With r²SCAN+rVV10, we obtain for PtGeIrAsS2 in Pc, No. 7 a calculated energy band gap of 1.24 eV.

With HSE, we obtain for ordered NaIn0.5Ga0.5Sn2 in P21, No. 4 a calculated energy band gap of 0.31 eV.